optB88-vdW run on CCoO₃ (R3̄c) (remark: not the ground state) finished: maximum spin magnetic moment on a single atom = 2.605 μ_B
PBEsol run on AlCo, (110)-oriented slab, thickness ≈ 10 Å, Pt substituted for the outermost Al finished: work function Φ = 5.4 eV
PBE run on rock-salt CNb(001) surface, film thickness 4.5 Å finished: work function Φ = 3.4 eV [experiment: CNb (Fm-3m): work function 4.02 eV (298 K)]
rev-vdW-DF2 run on α-Cl₃Ti finished: magnetic moment = 0.2 Bohr magnetons per atom
HSEsol run on Hg2SSe (P3m1), (11-20) surface, 4.3 Å film finished: ionization potential (IP) = 6.2 eV
PBE run on BC₅Li(010) surface (Amm2), film thickness 11.5 Å finished: specific surface energy = 3.1 J m⁻²
PBEsol run on CuAu-type NiPt(110) surface, film thickness 9.5 Å finished: specific surface energy = 2.4 J m⁻²
PBEsol run on InN₂Sc (Pmmn) finished: unit cell dimension a = 3.246 Å, lattice constant b = 4.573 Å, unit-cell edge length c = 6.409 Å, density = 6.557 g/cm³, mean nearest-neighbor separation = 2.241 Å, average bond length from In to its 6 closest atoms = 2.313 Å
PBE run on Ge₅Si (R3), neutral vacant Si site (VSi) (site 2 of 2), 24-atom cell, Si-rich growth conditions (remark: doubtful) finished: energy of formation = 2.0 eV
r²SCAN run on STaTe (R3m), freestanding sheet, layer number N = 1 (remark: doubtful) finished: work function Φ = 4.1 eV
r2SCAN+rVV10 run on S₂TaTe₂W (Cm), freestanding sheet, thickness of 2 layers (remark: doubtful) finished: work function Φ = 5.7 eV
PBEsol run on MoReS₄, freestanding sheet finished: work function Φ = 4.5 eV